First-principles data

Compound	Case	Theory	Remark	Integrated s spin density within the atom's PAW sphere [electrons]	p contribution to the atom's net spin in its projector augmented-wave (PAW) sphere [electrons]	d component of the site-projected spin magnetisation (PAW sphere) [electrons]
a-InGaZnO<sub>4</sub> obtained at a quenching rate of 3 K ps⁻¹	In atom (neighbours O at 2.05, 2.13, 2.14, 2.20, 2.24 and 2.64 Å; nearest metal Ga at 2.82 Å; 4.5 Å from the defect) at an O vacancy (charge +1; the missing O was bonded to 1 Ga and 2 Zn; nearest metals Ga at 1.5 Å, Zn at 2.0 Å, Zn at 2.0 Å, Ga at 2.9 Å and Ga at 3.0 Å)	HSE06 on r2SCAN geometries	a learned potential made the glass; this form is never the stable one in HSE06	0.002	0.001	0.001